DFT results

We ran HSE06 hybrid DFT on N in place of O with additional H near the interface of amorphous SiO<sub>2</sub> atop amorphous InGaZnO<sub>4</sub> in model 2 (1.5 Å deep in a-InGaZnO<sub>4</sub>, measured from interface 1) (remark: one site in one model; a metastable level; the glass itself may hold the carrier; the passivant doesn't stay bonded at the defect; this method missed its lab check) and found that its +1/0 trap level above the valence band edge of amorphous InGaZnO<sub>4</sub> is 0.47 eV.

We ran HSE06 hybrid DFT on an O vacancy with extra NH, near the a-Al<sub>2</sub>O<sub>3</sub>/a-InGaZnO<sub>4</sub> interface (0.2 Å deep in a-InGaZnO<sub>4</sub>, measured from interface 1) (remark: one site in one model; a metastable level; the glass itself may hold the carrier; includes a wider rearrangement of the stack; this method missed its lab check) and found that its +2/+1 trap level above the valence band edge of amorphous InGaZnO<sub>4</sub> is 2.26 eV.